DFT results

formula; space group; case; theory; result; experiment
A15 Nb3Ge; -; +0.75% uniaxial deformation along [110]; r2SCAN meta-GGA; "mass density 8.540 g/cm³; nearest-neighbor distance averaged over all atoms 2.636 Å; distance from germanium to the furthest atom in its first coordination sphere 2.893 Å; mean lateral strain ε_lat -0.281 %"; unstrained Nb3Ge (β-W type, Pm-3n): density = 8.47 g/cm³ (X-ray density)
In6GaP7; R3m; -; r2SCAN meta-GGA; "mass density 4.632 g/cm³; nearest-neighbor distance averaged over all atoms 2.512 Å; unit-cell edge length a 4.132 Å; c-axis length 70.96 Å; average of the 4 shortest interatomic distances from the P site 2.532 Å"; -